Computed values

Within r2SCAN meta-GGA, tetragonal Mn3Ge in I4/mmm is found to have an energy of formation of -0.2 eV/atom.